Crystal	Symmetry	Case	Method	Remark	Result
Al6Fe	Cmcm	-	DFT-PBEsol	-	volume 14.8 A^3/atom
BiTaO4	I41/amd	-	DFT-PBE	doubtful: it includes the strain energy of another functional's geometry	formation energy per atom -2.12 eV/atom
Pb4S3Te	R-3m	-	r²SCAN+rVV10	doubtful: it includes the strain energy of another functional's geometry	formation energy per atom -0.67 eV/atom
OsNbLi2S6	R-3	external pressure of 4 GPa	DFT (LDA)	-	calculated band gap 0.00 eV